formula & symmetry & system & functional & remark & result \\
\hline
Mo1 S1 Se2 Te1 W1 & No. 156 & neutral selenium-on-tellurium antisite defect (site 1 of 2), 48-atom cell, from the pure elements & optB88-vdW & doubtful: it includes the strain energy of another functional's geometry & defect formation energy -1.1 eV \\
ZrTiNb2N4 & P3m1 & P substituting for N (next to 3 Nb and 3 Ti), 1 in 16 & vdW-DF3-opt1 & - & density of states within about 0.4 eV of the Fermi energy 0.353 states/eV per atom \\